## ordered Sc0.2In0.4Ga0.4N (space group Cm, No. 8)
DFT (r2SCAN) results
CBM effective mass: 0.21 mₑ

## ordered HfS1.75Se0.25 (space group Cm, No. 8)
r2SCAN+D3(BJ) results
remark: doubtful
CBM effective mass: 0.60 mₑ

## YScGa6Al4N12 (space group C2, No. 5)
DFT (r2SCAN) results
CBM effective mass: 0.27 mₑ

## Ga6PAs5 (space group C2, No. 5)
DFT (PBEsol) results
CBM effective mass: 0.04 mₑ

## ordered Ba0.5Ca1.5Ag2SeTeF2 (space group I4mm, No. 107)
DFT (r2SCAN) results
CBM effective mass: 0.29 mₑ

## ordered Hf0.75Ti0.25S1.25Se0.75 (space group Cm, No. 8), two-dimensional crystal, 1 monolayer
rVV10 results
CBM effective mass: 0.55 mₑ

## CsRbPtC2 (space group P3m1, No. 156)
HLE17 results
CBM effective mass: 0.51 mₑ

## hexagonal SrNiO3
HISS+SOC results
CBM effective mass: 1.25 mₑ

## Zn2Cd4S5Se (space group P1, No. 1)
HISS results
CBM effective mass: 0.18 mₑ

## Ag2SnSSe2 (space group Cmc21)
DFT (r2SCAN) results
remark: doubtful: the gap is so narrow that the bands may be inverted
CBM effective mass: 0.07 mₑ

## MgSnSi2O6 (space group R3, No. 146), two-dimensional crystal, N = 3 layers
r2SCAN-L results
remark: doubtful
CBM effective mass: 1.21 mₑ

## CsRbNaAs (space group P63mc, No. 186)
DFT (r2SCAN) results
CBM effective mass: 0.16 mₑ